Calculated properties

With PBE0-D3(BJ)/SMD//B3LYP-D4, we obtain for Hf–N bond cleavage in HfF3-NH2 (a cluster model of an oxidized hafnium nitride surface) by HF2⁻ in aqueous solution (plus 3 explicit H2O, etchant conc. 1 M, route beginning with attachment of the incoming group to the metal) (remark: this method missed its lab check; includes the metal's uptake of water; the metal may hold too few waters) a Gibbs energy of the product complex relative to the separated reactants (25 °C) of -212.8 kJ/mol.